DFT results

Pb5Ge11 (P3m1) by DFT-r2SCAN -> cell volume per atom 28.3 Å³/atom
trigonal ordered MgS0.5Te0.5 (#156) by HSE06@PBE -> calculated E_g 2.32 eV
monoclinic Au3In2Sn intermetallic (#12) by DFT-PBEsol -> cell volume per atom 20.8 Å³/atom
orthorhombic tantalum tungsten chromium phosphide TaWCr2P4 (#38), sheared by +2.25% between the [100] and [010] axes by DFT-PBEsol -> electronic DOS in a window of about ±0.2 eV centered on the Fermi energy 0.445 states/eV per atom, E(ε) − E(0) 4.155 meV atom⁻¹, tangential stress 4.387 GPa
hexagonal tantalum molybdenum nitride TaMo2N3 (#194) by PET-MAD-S 1.6 (machine-learned potential) -> ΔH_f -0.71 eV atom⁻¹
monoclinic hafnium molybdenum nitride HfMoN2 (#12) by PW91 -> electronic DOS in a window of about ±0.4 eV centered on the Fermi energy 0.338 states/eV per atom
monoclinic ordered CuIn0.5Ga0.5O2 (#12) by LAK -> calculated E_g 1.02 eV
trigonal magnesium zinc oxide Mg2ZnO3 (#164), under biaxial strain of +2% in the (0001) plane, other dimensions fixed by DFT-PBEsol -> calculated minimum vertical band gap 2.199 eV